{"compound": "a-In-Zn-O (cation ratio In:Zn = 5:1)", "system": "O atom (bonded to 3 In and 1 Zn; 2.65 Å from the defect) at an O vacancy with one H 4.1 Å away (charge +1; as H on metal; the missing O was bonded to 4 In; the metals nearest to the vacant site are In at 2.2 Å, In at 2.3 Å, In at 2.5 Å, In at 2.7 Å and Zn at 2.9 Å)", "method": "r²SCAN", "remark": "not checked against measurements; a learned potential made the glass; without the cell's charged background, about 0.2 eV higher per unit of positive charge; with the core hole its sign may differ", "O 1s binding energy shift in the initial-state approximation, relative to the O mean in the pristine film [eV]": 0.11, "O 1s binding energy shift in the initial-state approximation, relative to the same atom without the defect [eV]": -0.08}
{"compound": "CuAl2", "space_group": "I4/mcm", "system": "randomly placed Cl atoms on Al sites, 11.9 per 100 lattice sites, or 18% of the Al sites", "method": "GGA-PBEsol", "remark": "the lattice partly rebuilt itself on relaxing; a cell changed shape, which a film might not allow", "crystallographic density D_x [g/cm³]": 4.22, "volume dilatation referred to a perfect lattice of as many sites (uncertain by no less than 0.5 percentage points) [%]": 9.3}